First-principles data

β-Si<sub>3</sub>N<sub>4</sub>(0001) functionalized with NH<sub>2</sub> at 6.0/nm² and NH at 6.0/nm², band of the Si-N stretch of NH2 bonded to Hf and Si (4 modes per cell) at the reacting site before the step N-HfCl(NH2)2* + NH3 → N-Hf(NH2)3* + HCl (earlier: HfCl4 binds at N-H and loses Cl as HCl, then NH3 replaces the grafted group's Cl with NH2, releasing HCl (twice)), cell area 1.5 nm² / rev-vdW-DF2 (remark: not checked against measurements; less sure, as it couples to atoms that were held) / infrared intensity (per cell, field normal to the surface): 21 km/mol